Crystal, Space group, Method, θD from elastic constants [K]
Ga2Al3P4As, Imm2, PET-OMat-S+D3(BJ) (machine-learned potential), 447.4
AgCd2GaS4, I-42m, PBEsol, 238.2